{"compound": "monoclinic HfO2", "system": "iron interstitial (Fe_i), charge +2, spin 2, about Ci symmetry", "method": "DD-PBE0 on HSE06 geometries", "sum of Fe atomic spin populations [electrons]": 3.60, "sum of Hf atomic spin populations [electrons]": -0.03, "sum of O atomic spin populations [electrons]": 0.43}
{"compound": "amorphous ternary oxide containing gallium and zinc in a mole ratio of 2 to 1", "system": "O atom (bonded to 2 Ga and 1 Zn at 1.84 to 1.91 Å), defect-free, quenched sample 1", "method": "r²SCAN", "remark": "such values missed their lab check; a learned potential made the glass", "¹⁷O QCC (C_Q) [MHz]": 5.65, "ηQ": 0.41}
{"compound": "rearranged form of α-cristobalite SiO2(101) with NH2, after replacing 3.7 NH2 per nm² by Cl", "system": "1.63 nm² cell", "method": "r2SCAN+rVV10", "remark": "the surface is metastable, as it has a lower form", "modification-induced vacuum level shift, measured against the potential deep inside the slab [eV]": 1.72}
{"compound": "the gas-phase reaction SiCl3OCH3 → SiCl3O + CH3", "method": "PBE0-D3(BJ)", "remark": "not checked against measurements", "heat of reaction, ΔH, at 298 K [kJ/mol]": 400.4, "entropy change on reaction at a temperature of 298 K and a pressure of 1 bar [J/(mol K)]": 162}
{"compound": "the gas-phase dissociative ionization e⁻ + OsOCl3 → OsCl3⁺ + O + 2 e⁻", "method": "CCSD(T)//ωB97X-D3(BJ)", "remark": "not checked against measurements; some of this molecule's thresholds have a large triples correction", "0 K thermochemical limit for the reaction [eV]": 13.97}
{"compound": "Nb4N3", "space_group": "I4/mmm", "system": "aluminum diffusion via vacancies, on Nb's site, paired with a vacancy of Nb", "method": "optB86b-vdW on r2SCAN geometries", "remark": "not checked against measurements", "vacancy–solute binding energy, positive for attraction [eV]": 0.15}
{"compound": "(111) surface of rhodium carrying 1.0 Cl per nm² on the terrace", "system": "etch step *RhCl + *Cl → RhCl2(g) (the Rh is an adatom, and takes Cl from the terrace), 0.99 nm² cell", "method": "r2SCAN+rVV10", "remark": "r2SCAN+rVV10's magnetism here may be an artefact; the open-shell product is less sure", "ΔZPE for the step to the separated products [eV]": -0.03}
{"compound": "clean AlN (10-10)", "system": "reaction Zn (adatom) + Al (top layer) → Zn (top layer) + Al (adatom) (an adatom's exchange into the top layer), 1.23 nm² cell", "method": "ωB97M-V//r2SCAN+rVV10", "remark": "not checked against measurements", "reaction energy ΔE [eV]": 1.58}
{"compound": "gas-phase dissociative ionization e⁻ + GeHMeCl → GeHCl⁺ + CH3 + 2 e⁻", "method": "r2SCAN-D4//ωB97X-D3(BJ)", "remark": "not checked against measurements", "0 K thermochemical limit for the reaction [eV]": 11.01}
{"compound": "SiHCl3* → SiCl3* + H* on the Si-terminated NbSi2(10-12) surface", "method": "optB88-vdW//rev-vdW-DF2", "remark": "the same calculation in rev-vdW-DF2 missed its lab check; the saddle is mainly another motion than the bond's breaking", "activation energy from the adsorbed reactant [eV]": 0.21, "TS energy vs. gas-phase reactant [eV]": -0.30}
{"compound": "reaction [Ge(OH)5]⁻ + H2O2 ⇌ [Ge(HO2)(OH)4]⁻ + H2O in aqueous solution", "system": "ligand, in any protonation state: peroxide", "method": "ωB97M-V/SMD//B3LYP-D4 with 12 explicit outer waters plus a DLPNO-CCSD(T) correction found without them", "remark": "not checked against measurements, and ωB97M-V/SMD's mean absolute error on binding constants is 1.8 log units", "decadic logarithm of Keq at 25 °C": 2.1}
{"compound": "Y- and F-doped o-HfO2 (Pca2₁), Y on 12.5% of cation sites and F on 6.25% of anion sites", "system": "stress-free, one quasi-random Hf28Y4O60F4 cell, uniform polarization reversal with oxygen crossing the cation planes, through Pbcm", "method": "r²SCAN", "remark": "the same calculation in r2SCAN+rVV10 missed its lab check; real films switch at far lower fields", "intrinsic coercive field for forward switching, from the steepest slope of the energy path [MV/cm]": 18.7, "intrinsic Ec from the steepest slope of the path (backward) [MV/cm]": 17.9}
{"compound": "zinc blende InAs", "space_group": "F-43m", "system": "hydrogen interstitial (H_i), charge +1, no free-carrier scattering, 1e20 defects/cm³", "method": "PBEsol (partly with r2SCAN force constants) + T-matrix and Boltzmann transport", "remark": "the same calculation in r2SCAN missed its lab check on dopants that give free carriers; the defect's scattering is probably a little low; the host's gap nearly or wholly closes in this functional; rough, as an atom is too loosely held to be harmonic", "lattice thermal conductivity κL at 200 K [W m-1 K-1]": 14.2, "lattice thermal conductivity κL at 400 K [W m-1 K-1]": 8.02, "lattice thermal conductivity κL at 600 K [W m-1 K-1]": 5.49}
{"compound": "the reaction N2H4* + O* → NH2NH* + OH* on Ru(0001) precovered with 5.9 O per nm²", "system": "1.02 nm² cell", "method": "harmonic transition-state theory on optB88-vdW//rev-vdW-DF2", "remark": "the same calculation in rev-vdW-DF2 missed its lab check on clean surfaces' barriers", "log10 of the reverse rate coefficient in s⁻¹ per surface site at 300 °C, for unit coverages of the reacting species": 9.2}
{"compound": "Ga–Br pair (neutral atoms, isolated)", "system": "lowest electronic state found, head-on collision, by centre-of-mass energy", "method": "scalar-relativistic LDA", "remark": "not checked against measurements", "minimum interatomic separation R_min in a collision at 1000 eV [Å]": 0.594, "minimum interatomic separation R_min in a collision at 3000 eV [Å]": 0.4135}
{"compound": "bare, unpassivated (110) RuAl", "system": "N atom (bonded to 2 C and Zr; N-C 1.45 Å, N-Zr 2.12 Å) of intact adsorbed Zr(NMe2)4, coverage 1.00 per nm²", "method": "r2SCAN on r2SCAN+rVV10 geometries", "remark": "the hole is probably overscreened in this small cell; a charge-transfer final state, so the main line may lie higher", "Bader charge of N with the core hole (hole charge included) [e]": -1.19, "Bader electron gain ΔN of the adsorbate in response to core ionization (overestimates the transferred charge)": 0.69}
{"compound": "ZnGaInO4", "space_group": "P2/m", "system": "tin-for-gallium substitution complexed with a lithium-for-zinc substitution (Sn_Ga–Li_Zn), with its cations ordered, in its lowest form at each charge", "method": "HSE06", "remark": "the pair may not be bound; the supercell may bias an open shell's anisotropy; not checked against measurements", "(+2/+1) charge transition level above the VBM at -1.5% hydrostatic volume change [eV]": 0.009, "(+2/+1) charge transition level above the VBM at +1.5% hydrostatic volume change [eV]": 0.154, "ε(+2/+1) − E_VBM at -2% biaxial (001) strain [eV]": 0.243, "Fermi level above EV at which the stable charge state changes between +2 and +1, at -1% strain under uniaxial stress along [100] [eV]": 0.094, "Fermi level above EV at which the stable charge state changes between +2 and +1, at +1% strain under uniaxial stress along [100] [eV]": 0.072}
{"compound": "ScCl3 + Zn(C2H5)2 → Sc(C2H5)Cl2 + Zn(C2H5)Cl (gas-phase ligand exchange)", "method": "collision-limit rate theory on PW6B95-D3(BJ)//ωB97X-D3(BJ)", "remark": "not checked against measurements; no saddle was found, and the real rate may be far lower", "log10 of an upper bound on the high-pressure-limit rate coefficient in cm³ molecule⁻¹ s⁻¹ at 100 °C": -13.6, "log10 of an upper bound on the high-pressure-limit rate coefficient in cm³ molecule⁻¹ s⁻¹ at 200 °C": -12.6, "log10 of an upper bound on the high-pressure-limit rate coefficient in cm³ molecule⁻¹ s⁻¹ at 300 °C": -11.9, "log10 of an upper bound on the high-pressure-limit rate coefficient in cm³ molecule⁻¹ s⁻¹ at 400 °C": -11.5}
{"compound": "pristine (100) surface of TiN", "system": "reaction Ru(EtCp)2 → C14H17Ru* + H* (by C-H scission, with the H going to the surface's N; Ru(EtCp)2 = bis(ethylcyclopentadienyl)ruthenium), 1.16 nm² cell", "method": "rev-vdW-DF2//r2SCAN+rVV10", "remark": "r2SCAN+rVV10 missed its lab check on barriers; crowded by its periodic images; its electronic state is in doubt", "activation barrier from the adsorbed state [eV]": 1.03}
{"compound": "Cu4SrAs2", "space_group": "R-3m", "system": "r2SCAN structure", "method": "HSE06 + Boltzmann transport with a constant mean free path", "remark": "not checked against measurements", "Δρ⊥/ρ0 (orbital, averaged over three axes, Bλ = 100 T·nm) [%]": 1.3, "Δρ⊥/ρ0 (orbital, averaged over three axes, Bλ = 1000 T·nm) [%]": 51, "relative resistivity change from orbital motion in a longitudinal magnetic field, averaged over three axes at Bℓ = 100 T nm [%]": 0.53, "relative resistivity change from orbital motion in a longitudinal magnetic field, averaged over three axes at Bℓ = 1000 T nm [%]": 17}
{"compound": "gaseous NFCl2", "system": "name: dichlorofluoroamine", "method": "B2GP-PLYP-D3(BJ)//ωB97X-D3(BJ)", "vertical IE [eV]": 11.14}
{"compound": "(0001) face of β-Si3N4 with 6.0 × 10¹⁴ OH/cm² and 6.0 × 10¹⁴ NH/cm²", "system": "recoil ejection of NH from the surface, kick along the outward normal to the group NH as a whole, which has 2 N-Si bonds to the surface and whose N lies 1.35 Å below the highest atom, 1.50 nm² cell at 0 K", "method": "r²SCAN", "remark": "not checked against measurements", "unrelaxed binding energy of NH (cost of removal as a neutral unit, all atoms fixed) [eV]": 7.55}
{"compound": "Ba7Al4Ge9", "space_group": "Fmm2", "system": "r2SCAN structure, axes c < a < b", "method": "r²SCAN", "average carrier speed at the Fermi level [×10⁵ m/s]": 3.09}
{"compound": "wurtzite ZnO", "space_group": "P63mc", "system": "In on Zn's site next to a vacancy of O, charge +1, atom: In with 3 O at 2.13 to 2.15 Å, part of the defect", "method": "r2SCAN ΔSCF", "remark": "such values missed their lab check, which had only other elements", "In 3d core-level binding energy shift relative to substitutional In on the Zn site in charge state +1 [eV]": -0.34, "initial-state contribution to the In 3d core-level shift relative to substitutional In on the Zn site in charge state +1 [eV]": 0.11, "final-state component of the In 3d CLS (vs. In_Zn with q = +1) [eV]": -0.45}
{"compound": "freestanding ZrO2 membrane with (001) faces and 6 cation layers, derived from the monoclinic P21/c polymorph", "system": "in-plane lattice relaxed, with areas as cut, bare", "method": "LDA on r2SCAN+rVV10 geometries", "remark": "not checked against measurements; the film left that phase as it relaxed, and what it became depends on the search", "surface excess energy per unit area relative to the parent crystal, averaged over both sides [J/m^2]": 1.291, "energy above the bulk monoclinic (P21/c) polymorph [meV per cation]": 360.5, "magnitude of the vacuum-level step across the film [eV]": 0.00}
{"compound": "amorphous multicomponent oxide with In, Ga and Zn cations in a mole ratio of 5:1:6", "system": "O atom (neighbours Ga at 1.87 Å (which has 3 O), Zn at 2.00 Å (4 O), In at 2.22 Å (6 O); 2.89 Å from the defect) at an O vacancy (charge +1; the missing O was bonded to 1 In, 1 Ga and 1 Zn; nearest metals Ga at 1.8 Å, Zn at 2.1 Å, In at 2.4 Å, Zn at 3.3 Å and Zn at 3.8 Å)", "method": "HSE06 on r2SCAN geometries", "remark": "a learned potential made the glass; it may ionize in a larger cell; this form is never the stable one in HSE06", "Ns↑ − Ns↓ in the atom's PAW sphere [electrons]": 0.008, "p component of the local spin magnetization in the PAW sphere [electrons]": 0.051}
{"compound": "gas-phase reaction SiFCl3 → SiFCl2 + Cl", "method": "a collision-limit estimate on CCSD(T)//PBE0-D3(BJ)", "remark": "not checked against measurements", "log10 of the upper-bound first-order rate constant (s⁻¹) in the high-pressure limit at 200 °C": -33.6, "log10 of the upper-bound first-order rate constant (s⁻¹) in the high-pressure limit at 300 °C": -24.7, "log10 of the upper-bound first-order rate constant (s⁻¹) in the high-pressure limit at 400 °C": -18.4}
{"compound": "non-crystalline Ga2O3", "system": "O atom (bonded to 3 Ga; 2.32 Å from the defect) at interstitial H (charge +1; as a hydroxyl; nearest metals Ga at 2.3 Å, Ga at 2.4 Å, Ga at 2.5 Å, Ga at 2.7 Å and Ga at 3.1 Å)", "method": "HSE06 on r2SCAN geometries", "remark": "such values missed their lab check; a learned potential made the glass", "¹⁷O QCC (C_Q) [MHz]": 5.58}
{"compound": "gas-phase ion-pair formation e⁻ + C5Me5H → C10H15⁺ (SMILES [CH2]C1=C(C)C(C)C(C)=C1C) + H⁻ + e⁻", "system": "parent molecule: pentamethylcyclopentadiene", "method": "B2GP-PLYP-D3(BJ)//ωB97X-D3(BJ)", "remark": "not checked against measurements", "0 K thermochemical limit for the reaction [eV]": 9.67}
{"compound": "amorphous ternary oxide containing indium and zinc in a mole ratio of 5 to 1", "system": "In atom (bonded to 6 O; to 5 O without the defect; 2.61 Å from the defect) at interstitial H (charge -1; as a hydroxyl; nearest metals In at 2.5 Å, In at 2.6 Å, In at 2.6 Å, In at 2.7 Å and In at 3.0 Å)", "method": "r²SCAN", "remark": "not checked against measurements; a learned potential made the glass; it may ionize in a larger cell; metals trap two of the electrons, and in HSE06 such forms are almost never as stable as charge +1; includes a lasting rearrangement of the glass; without the cell's charged background, about 0.2 eV higher per unit of positive charge; with the core hole its sign may differ", "initial-state ΔBE(In 1s) vs. the In mean in the defect-free film [eV]": -0.31, "ΔEB(In 1s, initial state) with respect to the same site in the defect-free cell [eV]": -0.35}
{"compound": "gas-phase dissociative ionization e⁻ + AlH2(iBu) → AlH2 + iBu⁺ (rearranged) + 2 e⁻", "method": "B2GP-PLYP-D3(BJ)//ωB97X-D3(BJ)", "remark": "not checked against measurements", "0 K thermochemical limit for the reaction [eV]": 9.72}
{"compound": "Mg–K pair (neutral atoms, isolated)", "system": "lowest electronic state found, head-on collision, by centre-of-mass energy", "method": "scalar-relativistic MP2", "remark": "not checked against measurements", "minimum interatomic separation R_min in a collision at 1000 eV [Å]": 0.4149, "minimum interatomic separation R_min in a collision at 3000 eV [Å]": 0.2513}